Calculated properties

LDA run on CuGaO2 [#160], (10-10) plane strained biaxially by +1.2% finished: cell parameter along the c axis = 15.52 Å, theoretical density = 5.944 g/cm^3, nearest-neighbor distance averaged over all atoms = 1.881 Å, d_min(Ga–first shell) = 1.832 Å, maximum first-shell Ga–neighbour separation r_max = 1.944 Å, out-of-plane strain ε_⊥ for the (10-10) orientation = -1.474 % [experiment: unstrained CuGaO2 (R-3m): density 6.034 g/cm³ (X-ray)]